Computed values

At the DFT-HSE06 level, Rb2VF4 (I4/mmm) ((001) in-plane biaxial strain of +1%, no out-of-plane cell relaxation) shows a maximum phonon frequency at Γ (simulation cell) of 469.8 cm⁻¹, a largest on-site spin moment of 2.443 μ_B, a strain energy Es of 1.269 meV atom⁻¹ and a direction-averaged in-plane stress σip (positive for tension) of 1.133 GPa. At the DFT-PBEsol level, GePb5C2 (P3m1) shows a V/N of 25 A^3/atom. According to DFT-PBEsol, SrPtSi2 (R-3m) has an E_f of -0.8 eV per atom. At the DFT-r2SCAN level, Ti2SnN (R3m) shows a lattice parameter a of 3.092 angstrom, a c-axis lattice parameter of 20.68 angstrom, a ρ_calc of 6.645 g/cm³ and a mean distance to the closest neighbouring atom of 2.310 angstrom. According to DFT-HSE06, MnCo2Ga3 (P4/mmm) has a net magnetization of 1.0 μB/atom. At the DFT-r2SCAN level, ordered Cd0.4Zn0.6Te (I-4m2) shows a minimum optical phonon frequency ω_min at the Γ point (imaginary modes negative) of 32.40 cm⁻¹, a κl,avg (300 K) of 5.824 W/m·K, a lattice thermal conductivity perpendicular to the c axis at 300 K of 6.659 W/m·K and an average lattice thermal conductivity of the isotopically pure crystal at 300 K of 5.955 W/m·K. According to GFN1-xTB (tight binding), Sn2GeSi (Pmm2) (-0.75% uniaxial strain along [010]) has a V/N of 28 A^3/atom. According to DFT-r2SCAN, Pb2BiI (R-3m) has a bulk modulus K of 31 GPa. According to WC, Sc4Cu3Ag (Im-3m) has an electronic DOS in a window of about ±0.4 eV centered on the Fermi energy of 0.872 states/eV per atom. According to DSH, ordered Mg0.4Cd0.4Hg0.2Se0.2Te0.8 (Cm) ((010) in-plane biaxial strain of -3%, no out-of-plane cell relaxation) has a calculated band gap of 2.1 eV. At the DFT-HSE06 level, ZrAgIn (P6_3/mmc) shows a minimum optical phonon frequency ω_min at the Γ point (imaginary modes negative) of 61.13 cm⁻¹. At the DFT-PBEsol level, ScPt2Cd (Fmmm) (remark: doubtful: it relaxed to a cell whose proportions differ from the given one's by over 8%) shows an electronic DOS in a window of about ±0.4 eV centered on the Fermi energy of 0.340 states/eV per atom and a maximum phonon frequency at Γ (simulation cell) of 275.1 cm⁻¹. According to DFT-HSE06, RuPdAs (F-43m) has a V/N of 16 A^3/atom. At the N12 level, SnCd3Se2Te2 (R3m) shows an electronic DOS in a window of about ±0.2 eV centered on the Fermi energy of 0.167 states/eV per atom. According to optPBE-vdW, InGaSn2 (P4/mmm) has a calculated band gap of 0.0 eV. At the DFT (LDA) level, CsKAuBi (Ama2) shows a V/N of 36 A^3/atom.